- tetragonal Ni3Cu5 in #99, +2% uniaxial deformation along [110], cell otherwise fixed: EAM (force field) total energy per atom referenced to zero strain 3.296 meV per atom, uniaxial stress (+ tensile, − compressive) 4.370 GPa
- orthorhombic Ir2Rh4Al3Ga3 in #47, [100] axis strained uniaxially by +0.8%: CHGNet 0.3.0 (machine-learned potential) total energy per atom referenced to zero strain 0.166 meV per atom, uniaxial stress (+ tensile, − compressive) 0.406 GPa
- monoclinic Pb4SSe2Te in #12, under biaxial strain of -0.75% in the (001) plane: PET-OMAD-S (machine-learned potential) total energy per atom referenced to zero strain 0.803 meV per atom, mean biaxial stress (tension positive) -0.585 GPa
- orthorhombic V5Ir in #65, (100) in-plane biaxial strain of +3%, no out-of-plane cell relaxation: r2SCAN meta-GGA (remark: doubtful) total energy per atom referenced to zero strain 35.07 meV per atom
- orthorhombic ordered Sc0.6In0.4N in #71, (100) in-plane biaxial strain of +3%, no out-of-plane cell relaxation: PET-MAD-S 1.6 (machine-learned potential) total energy per atom referenced to zero strain 29.72 meV per atom, mean biaxial stress (tension positive) 12.71 GPa
- hexagonal CoPd5 in #187, under biaxial strain of +0.8% in the (0001) plane: EAM (force field) total energy per atom referenced to zero strain 1.840 meV per atom, mean biaxial stress (tension positive) 2.507 GPa
- monoclinic RbSeO2F in #11, under biaxial strain of -1.6% in the (001) plane: MACE-MPA-0 (machine-learned potential) total energy per atom referenced to zero strain 1.494 meV per atom, mean biaxial stress (tension positive) -0.693 GPa
- tetragonal In2Ga3As4Sb in #119, [100] axis strained uniaxially by -1%: r2SCAN meta-GGA total energy per atom referenced to zero strain 0.829 meV per atom, uniaxial stress (+ tensile, − compressive) -0.960 GPa
- tetragonal PtS in #131, (001) in-plane biaxial strain of +1.5%, no out-of-plane cell relaxation: r2SCAN meta-GGA total energy per atom referenced to zero strain 6.800 meV per atom, mean biaxial stress (tension positive) 3.834 GPa
- orthorhombic CSi5 in #21, under biaxial strain of +3% in the (010) plane: MS0 total energy per atom referenced to zero strain 21.41 meV per atom, mean biaxial stress (tension positive) 6.756 GPa
- ilmenite-type MgTiO3, [0001] axis strained uniaxially by -4.5%: r2SCAN meta-GGA total energy per atom referenced to zero strain 17.09 meV per atom, uniaxial stress (+ tensile, − compressive) -11.53 GPa
- orthorhombic W4Ir2PtAg in #25, (001) in-plane biaxial strain of +1%, no out-of-plane cell relaxation: PET-MAD-S 1.6 (machine-learned potential) total energy per atom referenced to zero strain 5.939 meV per atom, mean biaxial stress (tension positive) 6.076 GPa
- tetragonal GaBN2 in #115, [110] axis strained uniaxially by +2%: PET-MAD-S 1.6+D3(BJ) (machine-learned potential) total energy per atom referenced to zero strain 3.335 meV per atom, uniaxial stress (+ tensile, − compressive) 6.583 GPa
- tetragonal ordered AlP0.5Sb0.5 in #122, -2.4% uniaxial deformation along [100], cell otherwise fixed: PET-OMat-S (machine-learned potential) total energy per atom referenced to zero strain 4.437 meV per atom, uniaxial stress (+ tensile, − compressive) -2.378 GPa
- rhombohedral BiFeO3 in R3c, +3.6% shear strain between [1-100] and [11-20]: CHGNet 0.3.0 (machine-learned potential) total energy per atom referenced to zero strain 1.850 meV per atom, shear stress σs 1.257 GPa
- Ba5SnS6 in C2/m, +1.5% biaxial strain in the (100) plane: DFT (PBEsol) total energy per atom referenced to zero strain 2.762 meV per atom, mean biaxial stress (tension positive) 1.002 GPa
- trigonal Ga4P2AsSb in #156, under biaxial strain of +3% in the (0001) plane: DFT (PBEsol) total energy per atom referenced to zero strain 18.70 meV per atom, mean biaxial stress (tension positive) 4.278 GPa
- tetragonal La4PSe3 in #139, under biaxial strain of +0.75% in the (001) plane: PET-MAD-S 1.6 (machine-learned potential) total energy per atom referenced to zero strain 1.805 meV per atom, mean biaxial stress (tension positive) 1.342 GPa
- trigonal ordered GaTe0.375Se0.625 in #156, (0001) in-plane biaxial strain of +4.5%, no out-of-plane cell relaxation: rev-vdW-DF2 total energy per atom referenced to zero strain 29.35 meV per atom, mean biaxial stress (tension positive) 3.605 GPa
- trigonal AgAlS2 in #156, [11-20] axis strained uniaxially by -0.5%: r2SCAN meta-GGA total energy per atom referenced to zero strain 0.167 meV per atom, uniaxial stress (+ tensile, − compressive) -0.578 GPa
- Ca2MoSeO8 in I-4, +3.6% shear strain between [110] and [001]: PET-MAD-S 1.6 (machine-learned potential) total energy per atom referenced to zero strain 2.000 meV per atom, shear stress σs 1.384 GPa
- orthorhombic MoO3 in #63, under biaxial strain of +0.8% in the (100) plane: rev-vdW-DF2 total energy per atom referenced to zero strain 0.621 meV per atom, mean biaxial stress (tension positive) 1.407 GPa
- Li2PtH6 in Fm-3m, -1% uniaxial strain along [110]: DFT (PBEsol) total energy per atom referenced to zero strain 0.241 meV per atom, uniaxial stress (+ tensile, − compressive) -0.700 GPa
- rhombohedral AuCuBr6 in #148, (0001) in-plane biaxial strain of -3%, no out-of-plane cell relaxation: DFT (PBEsol) total energy per atom referenced to zero strain 6.804 meV per atom, mean biaxial stress (tension positive) -1.466 GPa